1. a-SiO2/a-InGaZnO4 interface with a nearby oxygen vacancy, 1.6 Å from interface 1 on the amorphous SiO2 side: HISS (remark: one site in one model; a metastable level in HSE06; a nearby site is lower; a lower state of another sort isn't counted; the same calculation in HSE06 missed its lab check) transition level above valence band of amorphous InGaZnO4 (+1/0) 1.82 eV
2. an O vacancy with added S near the interface of amorphous Al2O3 on amorphous InGaZnO4, 0.4 Å into the amorphous Al2O3 from interface 2: HISS (remark: one site in one model; the glass itself may hold the carrier; includes a wider rearrangement of the stack; the same calculation in HSE06 missed its lab check) transition level above valence band of amorphous InGaZnO4 (+2/0) 3.17 eV